First-principles data

## β-gallium sesquioxide [C2/m], Be substituting for Ga (Be_Ga), charge 0, spin 1/2, on the Ga site with 4 O at a mean 1.84 Å, about Cs symmetry, nucleus: O with 1 Be at 1.60 Å and 2 Ga at 1.83 to 1.94 Å, 2.69 Å from the atom with the most spin, mean of 2 alike
PBEsol on HSE06 geometries results
a_iso(¹⁷O): -3.78 MHz
anisotropic ¹⁷O hyperfine coupling constant b (A∥ = a + 2b): -11.5 MHz
¹⁷O C_Q: 4.55 MHz
Voronoi spin population of the atom: 0.073 electrons

## monoclinic zirconium(IV) oxide [P21/c], Si–F complex (Si_Zr–F_O), charge 0, spin 1/2, on the O site with 4 Zr at a mean 2.21 Å, about C1 symmetry, nucleus: O with 3 Zr at 2.08 to 2.18 Å, 2.67 Å from the atom with the most spin
r²SCAN on HSE06 geometries results
remark: this charge is never the stable one; in a test radical the isotropic part was over 25% off the all-electron value
a_iso(¹⁷O): -28.6 MHz
anisotropic ¹⁷O hyperfine coupling constant b (A∥ = a + 2b): -3.54 MHz

## rutile tin(IV) oxide, Pd substituting for Sn (Pd_Sn), charge +1, spin 1/2, about C2v symmetry, nucleus: O with 1 Pd at 1.95 Å and 2 Sn at 2.10 Å, 3.9 Å from the atom with the most spin
PBEsol on HSE06 geometries results
a_iso(¹⁷O): -3.48 MHz
anisotropic ¹⁷O hyperfine coupling constant b (A∥ = a + 2b): -20.7 MHz
Voronoi spin population of the atom: 0.131 electrons

## alpha-aluminum(III) oxide [R-3c], Ru substituting for Al (Ru_Al), charge 0, spin 1/2, about C3 symmetry, nucleus: O with 3 Al at 1.85 to 2.02 Å and 1 Ru at 2.03 Å, 2.03 Å from the atom with the most spin, mean of 3 alike
r²SCAN on HSE06 geometries results
remark: in a test radical the isotropic part was over 25% off the all-electron value
a_iso(¹⁷O): -2.27 MHz
anisotropic ¹⁷O hyperfine coupling constant b (A∥ = a + 2b): -4.12 MHz

## rutile GeO2 [P42/mnm], vacancy of O next to a vacancy of O, charge +1, spin 1/2, about C2h symmetry, nucleus: O with 3 Ge at 1.88 to 1.93 Å, 1.93 Å from the atom with the most spin, mean of 2 alike
r²SCAN on HSE06 geometries results
remark: in a test radical the isotropic part was over 25% off the all-electron value
a_iso(¹⁷O): -2.05 MHz
anisotropic ¹⁷O hyperfine coupling constant b (A∥ = a + 2b): -0.58 MHz

## ordered Hf0.5Zr0.5O2 [Pc], N–Al complex (N_O–Al_Zr), polar orthorhombic phase, Hf and Zr in alternate (001) planes, charge +1, spin 1/2, on the O site with 1 Hf and 2 Zr at a mean 2.11 Å, about C1 symmetry, nucleus: O with 1 N at 1.41 Å, 1 Zr at 2.16 Å and 1 Hf at 2.26 Å, 1.41 Å from the atom with the most spin
HSE results
a_iso(¹⁷O): -7.82 MHz
anisotropic ¹⁷O hyperfine coupling constant b (A∥ = a + 2b): -18.8 MHz
¹⁷O C_Q: -11.8 MHz
EFG asymmetry parameter η: 0.55
Voronoi spin population of the atom: 0.097 electrons
N_s↑ − N_s↓ in the atom's PAW sphere: 0.001 electrons

## polar orthorhombic hafnium(IV) oxide [Pca21], W substituting for Hf (W_Hf), charge -3, spin 1/2, about C1 symmetry, nucleus: O with 1 W at 2.03 Å and 3 Hf at 2.04 to 2.86 Å, 2.03 Å from the atom with the most spin
PBEsol on HSE06 geometries results
remark: the electron may be partly the host's own
a_iso(¹⁷O): 1.62 MHz
anisotropic ¹⁷O hyperfine coupling constant b (A∥ = a + 2b): -7.01 MHz
Voronoi spin population of the atom: 0.062 electrons

## MgO (magnesium monoxide), Pd substituting for Mg (Pd_Mg), charge -1, spin 1/2, about D4h symmetry, nucleus: O with 5 Mg at 1.92 to 2.08 Å and 1 Pd at 2.38 Å, 2.38 Å from the atom with the most spin, mean of 2 alike
HSE results
a_iso(¹⁷O): 7.68 MHz
anisotropic ¹⁷O hyperfine coupling constant b (A∥ = a + 2b): 0.04 MHz
¹⁷O C_Q: 0.72 MHz
EFG asymmetry parameter η: 0.00
Voronoi spin population of the atom: -0.008 electrons
N_s↑ − N_s↓ in the atom's PAW sphere: -0.001 electrons

## HfSiO4 [I41/amd], Al on Si's site next to Ti on Hf's site, charge 0, spin 1/2, about Cs symmetry, nucleus: O with 1 Al at 1.83 Å, 1 Ti at 2.12 Å and 1 Hf at 2.41 Å, with the most spin
PBEsol on HSE06 geometries results
a_iso(¹⁷O): -21.1 MHz
anisotropic ¹⁷O hyperfine coupling constant b (A∥ = a + 2b): -77.1 MHz
¹⁷O C_Q: -7.17 MHz
Voronoi spin population of the atom: 0.534 electrons

## tetragonal strontium titanium trioxide, H–Al complex (H_i–Al_Ti), charge +1, spin 1/2, about C1 symmetry, nucleus: O with 1 Al at 1.89 Å, 1 Ti at 2.17 Å and 2 Sr at 2.67 to 2.81 Å, with the most spin
DD-PBE0 on HSE06 geometries results
remark: some of the distortion may be the host's own
a_iso(¹⁷O): -39.7 MHz
anisotropic ¹⁷O hyperfine coupling constant b (A∥ = a + 2b): -77.4 MHz
¹⁷O C_Q: -8.54 MHz
Voronoi spin population of the atom: 0.496 electrons

## InGaZnO4 (indium gallium zinc oxide) [P2/m], Li–Al complex (Li_Zn–Al_Zn), Ga and Zn ordered in rows, charge +1, spin 1/2, about C1 symmetry, nucleus: O with 2 Ga at 1.85 to 2.12 Å and 2 Zn at 2.06 to 2.08 Å, 2.6 Å from the atom with the most spin
r²SCAN on HSE06 geometries results
remark: in a test radical the isotropic part was over 25% off the all-electron value
a_iso(¹⁷O): -11.1 MHz
anisotropic ¹⁷O hyperfine coupling constant b (A∥ = a + 2b): -16.4 MHz

## hexagonal La2O3 [P-3m1], Ge on La's site next to a vacancy of O, charge 0, spin 1/2, on the O site with 4 La at a mean 2.39 Å, about Cs symmetry, nucleus: O with 5 La at 2.40 to 2.85 Å, 3.19 Å from the atom with the most spin
DD-PBE0 on HSE06 geometries results
remark: this charge is never the stable one
a_iso(¹⁷O): -14.3 MHz
anisotropic ¹⁷O hyperfine coupling constant b (A∥ = a + 2b): -3.28 MHz
¹⁷O C_Q: 1.35 MHz
Voronoi spin population of the atom: 0.034 electrons

## cubic yttrium sesquioxide [Ia-3], N–Ge complex (N_O–Ge_Y), charge +1, spin 1/2, on the Y site with 6 O at a mean 2.28 Å, about C1 symmetry, nucleus: O with 4 Y at 2.19 to 2.31 Å, 4.69 Å from the atom with the most spin
PBEsol on HSE06 geometries results
a_iso(¹⁷O): -3.40 MHz
anisotropic ¹⁷O hyperfine coupling constant b (A∥ = a + 2b): -2.05 MHz
¹⁷O C_Q: -0.73 MHz
Voronoi spin population of the atom: 0.012 electrons

## wurtzite ZnO [P63mc], Li on Zn's site next to a vacancy of O, charge 0, spin 1/2, about Cs symmetry, nucleus: O with 4 Zn at 1.94 to 1.99 Å, 1.94 Å from the atom with the most spin, mean of 2 alike, the lower in isotropic coupling's size of 2 such
PBEsol on HSE06 geometries results
remark: this charge is never the stable one
a_iso(¹⁷O): -15.1 MHz
anisotropic ¹⁷O hyperfine coupling constant b (A∥ = a + 2b): -3.07 MHz
¹⁷O C_Q: -0.96 MHz
Voronoi spin population of the atom: 0.022 electrons